Fe2IrPt3Rh3 (Cm); r2SCAN (remark: not the ground state; doubtful: it includes the strain energy of another functional's geometry); ΔH_mix relative to Fe2Ir4Pt3 (C2/m) and Fe2Rh4Pt3 (C2/m) -3.707 meV per atom